{"formula": "Co₅FeSc₂B₂", "sg": "No. 127", "xc": "r2SCAN", "formation energy [eV/atom]": -0.4}
{"formula": "In₂La₄NaN₃", "sg": "No. 166", "xc": "r2SCAN", "formation energy [eV/atom]": -1.0}
{"formula": "Y₂CaO₄", "sg": "No. 63", "xc": "PBEsol", "formation energy [eV/atom]": -3.4}
{"formula": "Mo₂TbCsO₈", "sg": "No. 49", "xc": "r²SCAN+rVV10", "formation energy [eV/atom]": -2.7}
{"formula": "SrB2O4", "sg": "Pbcn", "xc": "HSE06", "formation energy [eV/atom]": -2.8}
{"formula": "HfAgCsSe₂S", "sg": "No. 11", "xc": "r²SCAN+rVV10", "formation energy [eV/atom]": -1.3}
{"formula": "Ru₈B₃", "sg": "No. 194", "xc": "r2SCAN", "formation energy [eV/atom]": -0.1}
{"formula": "Nb₄Ta₂SbS₇", "sg": "No. 6", "xc": "r2SCAN", "formation energy [eV/atom]": -1.1}